Calculated properties

the reaction Rh(MeCp)(chd)* → Rh(cyclo[C(CH2)CHCHCHCH])(chd)* + H* on Rh(111) precovered with 7.6 O per nm² (1.57 nm² cell, chd: 1,3-cyclohexadiene) was studied in RPBE//rev-vdW-DF2 (remark: the layer has a lower arrangement that the search missed; the barrier may be too high, as the path starts above the reactants' lowest state; the layer rearranges into a higher form than its reference, and a lower one may exist; the search may have missed a lower arrangement of the layer; it binds differently on the clean surface), where its change in transition-state energy from the clean surface, with both energies relative to the gas equals 1.02 eV.
the reaction NiCp2* → Ni(Cp)* + (Cp)* on Ni/Si-terminated NiSi(111) precovered with 2.6 H per nm² (simulation cell of 1.54 nm² in the surface plane) was studied in optB88-vdW//rev-vdW-DF2 (remark: the same calculation in rev-vdW-DF2 missed its lab check on clean surfaces' barriers; DFT didn't follow the whole path; the clean surface's value is doubtful), where its change in transition-state energy from the clean surface, with both energies relative to the gas equals 0.49 eV.
Within optB88-vdW//rev-vdW-DF2, the reaction Cu(P(CH3)3)(acac)* → Cu(CH3C(O)CHC(CH2)O)(P(CH3)3)* + H* on Al-terminated θ-CuAl2(001) precovered with 21.9 Cu per nm² (1.83 nm² cell, acac: acetylacetonate) (remark: the same calculation in rev-vdW-DF2 missed its lab check on clean surfaces' barriers; the surface itself rearranges; counts from the reactant's rearranged layer; the top may be too high, as its layer is in a higher form than the reactant's; the layer is metastable; the clean surface was searched harder than the layer; it binds differently on the clean surface) is found to have a change in transition-state energy from the clean surface, with both energies relative to the gas of 0.33 eV.
Within RPBE//rev-vdW-DF2, the reaction HCl* → Cl* + H* on Ni-terminated δ-Ni2Si(100) (axes b < a < c) precovered with 2.9 PF3 per nm² (simulation cell of 1.05 nm² in the surface plane) (remark: the clean surface's value is doubtful) is found to have a change in transition-state energy from the clean surface, with both energies relative to the gas of 0.25 eV.
Within r²SCAN+rVV10//rev-vdW-DF2, the formation of IrF₅* and F* from IrF₆* on the Al/Ir-terminated IrAl(110) slab with C₂H₅ preadsorbed at a surface density of 3.9 nm⁻² (simulation cell of 1.02 nm² in the surface plane) (remark: the same calculation in rev-vdW-DF2 missed its lab check on clean surfaces' barriers; the clean surface's value is doubtful) is found to have a change in transition-state energy from the clean surface, with both energies relative to the gas of -0.82 eV.
Within r²SCAN+rVV10//rev-vdW-DF2, the decomposition of WOCl₄* to WOCl₃* + Cl* over silicon-terminated tetragonal WSi₂(112) with preadsorbed tungsten (18.5 atoms/nm²) (simulation cell of 1.24 nm² in the surface plane) (remark: the same calculation in rev-vdW-DF2 missed its lab check on clean surfaces' barriers; the layer is metastable; the clean surface was searched harder than the layer; the clean surface's value is doubtful; further bonds break past the saddle) is found to have a change in transition-state energy from the clean surface, with both energies relative to the gas of -5.83 eV.
the formation of ScBr₂* and Br* from ScBr₃* on the Al/Sc-terminated Al₃Sc(111) slab with CH₃CH(CH₂)CH₃ preadsorbed at a surface density of 3.4 nm⁻² (simulation cell of 1.16 nm² in the surface plane) was studied in rev-vdW-DF2 (remark: this method missed its lab check on clean surfaces' barriers; the barrier may be too high, as the path starts above the reactants' lowest state; the saddle has no imaginary mode on a rigid slab; the layer rearranges into a higher form than its reference, and a lower one may exist), where its change in transition-state energy from the clean surface, with both energies relative to the gas equals 1.60 eV.
Within rev-vdW-DF2, the reaction (CH3)3CNH2* → CH3C(CH2)(CH3)NH2* + H* on Mo(110) precovered with 2.3 (Cp) per nm² (1.75 nm² cell) (remark: this method missed its lab check on clean surfaces' barriers; the clean surface's cell may differ in width) is found to have a change in transition-state energy from the clean surface, with both energies relative to the gas of 0.38 eV.
the reaction Ni(CH2CHCH2)(Cp)* → Ni(CH2CCH2)(Cp)* + H* on Si-terminated NiSi2(111) precovered with 5.2 CH3 per nm² (simulation cell of 1.15 nm² in the surface plane) was studied in optB88-vdW//rev-vdW-DF2 (remark: the same calculation in rev-vdW-DF2 missed its lab check on clean surfaces' barriers; DFT didn't follow the whole path; the clean surface's value is doubtful), where its change in transition-state energy from the clean surface, with both energies relative to the gas equals 1.77 eV.
Within RPBE//rev-vdW-DF2, the reaction Ni(Me-amd)2* → Ni(Me-amd)* + Me-amd* on Al/Ni-terminated NiAl(110) precovered with 2.4 Me-amd per nm² (1.64 nm² cell, Me-amd: N,N'-dimethylacetamidinate) (remark: the barrier may be far too high, as the path may not begin at the reactant's lowest pose; the saddle has no imaginary mode on a rigid slab; it binds differently on the clean surface) is found to have a change in transition-state energy from the clean surface, with both energies relative to the gas of 4.10 eV.
Within RPBE//rev-vdW-DF2, the conversion of surface-bound HCOOH to surface-bound HCOO and one H adatom on Ir(211) with acac preadsorbed at an areal density of 1.6 nm⁻² (1.82 nm² cell, acac: acetylacetonate) (remark: the layer has a lower arrangement that the search missed; counts from the reactant's rearranged layer; the top may be too high, as its layer is in a higher form than the reactant's; the search may have missed a lower arrangement of the layer; the clean surface's cell may differ in width) is found to have a change in transition-state energy from the clean surface, with both energies relative to the gas of 0.22 eV.
Within r²SCAN+rVV10//rev-vdW-DF2, the reaction Ru(CH2CHCHCH2)(PhEt)* → Ru(cyclo[C(CH2CH2)CHCHCHCHCH])(CH2CHCHCH2)* + H* on Ru(10-15) precovered with 5.9 CO per nm² (1.69 nm² cell, PhEt: ethylbenzene) (remark: the same calculation in rev-vdW-DF2 missed its lab check on clean surfaces' barriers) is found to have a change in transition-state energy from the clean surface, with both energies relative to the gas of 0.91 eV.
RhCl(CO)₂* → Rh(CO)₂* + Cl* on Al/Rh-terminated RhAl(110) with 5.9 Cl/nm² preadsorbed (simulation cell of 1.01 nm² in the surface plane) was studied in optB88-vdW//rev-vdW-DF2 (remark: the same calculation in rev-vdW-DF2 missed its lab check on clean surfaces' barriers; the saddle has no imaginary mode on a rigid slab; the clean surface's value is doubtful), where its change in transition-state energy from the clean surface, with both energies relative to the gas equals 0.97 eV.
Within r²SCAN+rVV10//rev-vdW-DF2, the surface reaction Ti(CH₃)Cl₃(ad) → Ti(CH₂)Cl₃(ad) + H(ad) on the Si termination of C54-TiSi₂(111) in the presence of 5.9 preadsorbed I atoms per nm² (simulation cell of 1.36 nm² in the surface plane) (remark: the same calculation in rev-vdW-DF2 missed its lab check on clean surfaces' barriers; the layer has a lower arrangement that the search missed; the surface itself rearranges; it binds differently on the clean surface) is found to have a change in transition-state energy from the clean surface, with both energies relative to the gas of 1.59 eV.
the reaction Si3H8* → SiH3SiH2SiH2* + H* on Si-terminated IrSi(011) (axes b < a < c) precovered with 2.5 CH2CHCH2 per nm² (simulation cell of 1.57 nm² in the surface plane) was studied in r²SCAN+rVV10//rev-vdW-DF2 (remark: the same calculation in rev-vdW-DF2 missed its lab check on clean surfaces' barriers; the saddle has no imaginary mode on a rigid slab; the layer rearranges into a higher form than its reference, and a lower one may exist; the saddle is mainly another motion than the bond's breaking; it binds differently on the clean surface; the clean surface's value is doubtful), where its change in transition-state energy from the clean surface, with both energies relative to the gas equals 0.95 eV.
the dissociation of adsorbed Al(C₂H₅)₃ into adsorbed Al(C₂H₅)₂ and C₂H₅ on Al-terminated Al₃Ta(110) with 5.7 preadsorbed Br atoms per nm² (simulation cell of 1.4 nm² in the surface plane) was studied in optB88-vdW//rev-vdW-DF2 (remark: the same calculation in rev-vdW-DF2 missed its lab check on clean surfaces' barriers; the barrier may be far too high, as the path may not begin at the reactant's lowest pose; the layer rearranges into a higher form than its reference, and a lower one may exist; only an estimate, as no saddle converged; it binds differently on the clean surface; the clean surface's value is doubtful), where its change in transition-state energy from the clean surface, with both energies relative to the gas equals 0.35 eV.